Rh₂PtGe₄ [C2/m] by r²SCAN → field gradient Vzz (Rh) 6.16 ×10²¹ V/m², field gradient's asymmetry (Rh) 0.84
Ca₂Ag₃ZnGa₄ [P4̄m2] by r²SCAN → field gradient Vzz (Ca) 1.19 ×10²¹ V/m², field gradient's asymmetry (Ca) 0.10, quadrupole coupling size (Ca) 1.18 MHz, highest NQR line (Ca) 0.252 MHz, field gradient Vzz (Zn) -0.89 ×10²¹ V/m², field gradient's asymmetry (Zn) 0.00
Cs₃In₅Ga₄ [I4̄m2] by r²SCAN → field gradient Vzz (Ga) 8.68 ×10²¹ V/m², field gradient's asymmetry (Ga) 0.91, quadrupole coupling size (Ga) 35.9 MHz, highest NQR line (Ga) 20.3 MHz
MgZrTi [Cmcm] by r²SCAN → field gradient Vzz (Mg) -1.65 ×10²¹ V/m², field gradient's asymmetry (Mg) 0.03, quadrupole coupling size (Mg) 7.93 MHz, highest NQR line (Mg) 2.38 MHz, field gradient Vzz (Zr) 2.04 ×10²¹ V/m², field gradient's asymmetry (Zr) 0.61
W3CrB3 [Cmcm] by r²SCAN → field gradient Vzz (Cr) 3.41 ×10²¹ V/m², field gradient's asymmetry (Cr) 0.53, quadrupole coupling size (Cr) 12.4 MHz, highest NQR line (Cr) 6.47 MHz
CoPt2O6 [P-31m] by r²SCAN+U → field gradient Vzz (Co) 8.33 ×10²¹ V/m², field gradient's asymmetry (Co) 0.00, quadrupole coupling size (Co) 84.6 MHz, highest NQR line (Co) 18.1 MHz, field gradient Vzz (O) -9.56 ×10²¹ V/m², field gradient's asymmetry (O) 0.32
Tl2Pb2NpO6 [C2/m] by r²SCAN+U → field gradient Vzz (Tl) 8.48 ×10²¹ V/m², field gradient's asymmetry (Tl) 0.72, field gradient Vzz (Pb) 24.6 ×10²¹ V/m², field gradient's asymmetry (Pb) 0.86
Cu₂PdAsSe₄ [I4̄] by r²SCAN → field gradient Vzz (As) 1.53 ×10²¹ V/m², field gradient's asymmetry (As) 0.00, quadrupole coupling size (As) 11.5 MHz, highest NQR line (As) 5.74 MHz, field gradient Vzz (Se) 33.0 ×10²¹ V/m², field gradient's asymmetry (Se) 0.11
Gd(SeO₃)Cl [Pnma] by r²SCAN → field gradient Vzz (Cl) 5.00 ×10²¹ V/m², field gradient's asymmetry (Cl) 0.35, quadrupole coupling size (Cl) 9.88 MHz, highest NQR line (Cl) 5.04 MHz
Ba₃In₄Sn₄ [Immm] by r²SCAN → field gradient Vzz (In) -4.27 ×10²¹ V/m², field gradient's asymmetry (In) 0.25, quadrupole coupling size (In) 79.6 MHz, highest NQR line (In) 13.2 MHz
Mn₃Pd₄Cu [Fmmm] by r²SCAN → field gradient Vzz (Pd) 5.05 ×10²¹ V/m², field gradient's asymmetry (Pd) 0.06, quadrupole coupling size (Pd) 80.7 MHz, highest NQR line (Pd) 24.2 MHz, field gradient Vzz (Cu) -1.72 ×10²¹ V/m², field gradient's asymmetry (Cu) 0.14
bloedite-type Na₂Fe(SO₄)₂·4H₂O by r²SCAN+U → field gradient Vzz (S) -1.12 ×10²¹ V/m², field gradient's asymmetry (S) 0.17, quadrupole coupling size (S) 1.88 MHz, highest NQR line (S) 0.942 MHz